Calculated properties

Calculations on LiBeN (space group P213) with DFT-PBE yield a heat of formation of -0.82 eV/atom. Calculations on rhombohedral Ge11Mg2O30Pb6 (space group R-3) with r²SCAN+rVV10 yield a heat of formation of -1.83 eV/atom. With r²SCAN+U, we obtain for tetragonal Cr3O10V2 (space group P42/mnm) a calculated density of 4.77 g/cm3 and a total DOS at the Fermi energy of 0.038 per eV per atom. Calculations on Ca2ZrCu4 (space group R-3m) with linear response in PBEsol yield an electron-phonon coupling constant λ of 0.47. Calculations on hexagonal Ag3KS3Tl2 (space group P63/mmc) with r²SCAN+rVV10 yield a heat of formation of -0.45 eV/atom. With r²SCAN+rVV10, we obtain for VCl3 (space group Pmmn) a heat of formation of -1.65 eV/atom. Measurements on VCl3 (R-3) find a formation enthalpy of -137 kcal/mol (298 K). Calculations on cubic Cs2HgTe (space group Fm-3m) with DFT-PBE yield a calculated density of 5.21 g/cm3, an energy relative to competing phases of 5 meV/atom and a cohesive energy per atom of 1.79 eV/atom. With r²SCAN+rVV10, we obtain for trigonal HgSe4W2 (space group P-3m1) a net magnetic moment μ of 0.00 μB/atom. Calculations on YBiV2O8 (space group I-4) with r²SCAN+rVV10 yield a calculated density of 6.02 g/cm3, an energy relative to competing phases of 7 meV/atom and a cohesive energy per atom of 6.04 eV/atom. Calculations on triclinic Cu3S6Si2 (space group P1) (without spin polarization) with DFT-PBE yield a V/N of 18.9 Å3/atom. With r²SCAN+rVV10, we obtain for tetragonal Br6OsTl2 (space group I4/mmm) a heat of formation of -0.60 eV/atom. With r²SCAN+rVV10, we obtain for monoclinic As2GdK3S8 (space group C2/c) (remark: the magnetic order is undecided) a maximum atomic magnetic moment μ_max of 6.99 μ_B, a net magnetization of 0.22 T and an E(lowest non-FM order) − E(FM) of 0.0 meV per magnetic atom. With r²SCAN+rVV10, we obtain for rhombohedral LiP2Se6Ti (space group R3) a calculated minimum direct band gap of 0.69 eV. With DFT-HSE06, we obtain for hexagonal S2ScTl (space group P63/mmc) a V/N of 23.5 Å3/atom. Calculations on monoclinic Cr3Na5O8 (space group C2) with r²SCAN+U yield a heat of formation of -2.01 eV/atom. Calculations on tetragonal KVF3 (potassium vanadium trifluoride) (space group I4/mcm) with r²SCAN+U yield a heat of formation of -3.07 eV/atom. With DFT-HSE06, we obtain for tetragonal AgCd2InSe4 (space group P-42c) a calculated bandgap of 1.11 eV. With DFT-r2SCAN, we obtain for hexagonal B4N5Ta5Ti2 (space group P-6m2) a rigidity modulus of 199 GPa and a Young's modulus of 496 GPa. Calculations on tetragonal AlNa3S4Zn (space group I41cd) with r²SCANh yield a calculated bandgap of 4.03 eV. Calculations on CsYZnTe3 (space group R3m) with an optimally tuned hybrid (PBE-based) yield a tuned short-range exact-exchange mixing parameter of 37.0 % and a WF spread Ω for the orbital used to tune the hybrid of 3.42 Å². With DFT-r2SCAN, we obtain for CsMnCrBr6 (space group P63/mmc) a V/N of 31.5 Å3/atom. With r²SCAN+rVV10, we obtain for trigonal Cl7GaPb2 (space group P31m) a net magnetic moment μ of 0.00 μB/atom. With DFT-r2SCAN, we obtain for tetragonal BaFe8La (space group P4/mmm) a net magnetic moment μ of 0.00 μB/atom. With r²SCAN+rVV10, we obtain for inverse perovskite InLu3N a calculated density of 10.88 g/cm3, an energy relative to competing phases of -70 meV/atom, a cohesive energy per atom of 5.43 eV/atom and a total DOS at the Fermi energy of 0.37 per eV per atom.